First-principles data

Q: What does r2SCAN meta-GGA give for Pd3C2 (P31m, no. 157)?
A: The ΔH_f is 0.2 eV atom⁻¹.

Q: What does HSE06 hybrid DFT give for Cs2HgS (Fm-3m, no. 225)?
A: The calculated smallest direct gap is 2.69 eV and the calculated band gap in the presence of spin-orbit coupling is 2.37 eV.

Q: What does HSE06+D3 give for C30H10O2N10S12 (P-1, no. 2)?
A: The net spin moment is 0.0 Bohr magnetons per atom.

Q: What does r2SCAN meta-GGA give for AuScO (P4/nmm, no. 129)?
A: The ΔH_f is -2.3 eV atom⁻¹.

Task: estimate the r2SCAN+U+rVV10 result for CsFe12Si16O48 (C2, no. 5).
Answer: shear elastic modulus 30 GPa and Young's modulus E 77 GPa

Task: estimate the optB86b-vdW result for CuBi (R-3m, no. 166).
Answer: cell volume per atom 23 A^3/atom

Q: What does r2SCANh give for Ag2VCO2F6 (P-1, no. 2)?
A: The calculated band gap is 2.4 eV.

Q: What does r2SCAN meta-GGA give for LuZrO3F (P2_1, no. 4)?
A: The bulk modulus K is 161 GPa.